According to r2SCAN, monoclinic FeRuSi3 [P21/c] has a net magnetization of 0.00 μB/atom.
According to r2SCAN, orthorhombic BaHgGeTe4 [Ama2] has a net magnetization of 0.00 μB/atom.
At the r2SCAN level, rhombohedral CaY2Ni2 [R-3m] shows a net magnetization of 0.00 μB/atom.
At the r2SCAN level, tetragonal Hf4SnGe3Te4 [P-42m] shows a net magnetization of 0.00 μB/atom.
At the r2SCAN level, cubic La3Au3Sb4 [I-43d] shows a net magnetization of 0.00 μB/atom.
According to PBEsol, rhombohedral Zr3B4N [R-3m] has a net magnetization of 0.00 μB/atom.
At the r2SCAN level, SmAcBe2O5 [P21/c] (remark: 4f moments left out) shows a net magnetization of 0.00 μB/atom.
According to HSE06, monoclinic InTa3O8 [Cm] has a net magnetization of 0.00 μB/atom.
According to r²SCAN+rVV10, monoclinic InSb3S6 [C2/m] has a net magnetization of 0.00 μB/atom.
At the r2SCAN level, tetragonal Be2B4C5 [I-4m2] shows a net magnetization of 0.00 μB/atom.
According to r2SCAN, hexagonal LuMn3B2 [P6/mmm] has a net magnetization of 1.10 μB/atom.
According to revTPSS, hexagonal LaRu3B2 [P6/mmm] has a net magnetization of 0.00 μB/atom.